crystal; space group; case; method; remark; result
RbCrSe2; R-3m; spins up-down-up-down; AM05; -; net magnetic moment μ 0.00 μB per atom
GeClI; Pnma; -; r2SCAN+rVV10; -; electron band mass 0.43 m_0
tetragonal ordered SrTe0.25Se0.75; P4/mmm; -; DFT (PBEsol); -; calculated band gap 1.79 eV
HfZrN2; P-6m2; started as P-6m2; DFT (PBEsol); doubtful; mean magnitude of the group velocity on the Fermi surface 4.799 10⁵ m/s